First-principles data

formula  symmetry  theory  result
Zr7Te  Fm-3m, cubic  r2SCAN meta-GGA  crystal density 7.03 g/cm3; ΔE vs. competing phases 108 meV/atom; cohesive energy Ec 5.44 eV per atom; DOS(EF) 0.98 per eV per atom
PuNi3-type PrNi3(01-15) surface  -  r2SCAN meta-GGA  surface energy per unit area 1.41 J/m^2
PdAg2S(110) surface  Cmcm, orthorhombic  r2SCAN meta-GGA  surface energy per unit area 0.59 J/m^2
LiPbInO4(110) surface  P4322, tetragonal  r2SCAN+rVV10  surface energy per unit area 1.06 J/m^2